DFT results

## second intermediate in the aqueous cleavage of the Si-Sb bond of SiF3-SbH2 (a cluster model of antimony-doped silicon) by water, 3 further explicit waters, in pure water, associative path; at this point: with the bond broken and a new group on the center
B3LYP-D4/C-PCM results
Si-Sb bond distance (bond to the leaving group): 4.468 angstrom
new-bond length d(Si–O): 1.590 angstrom
∠(new bond, bond to LG): 38 °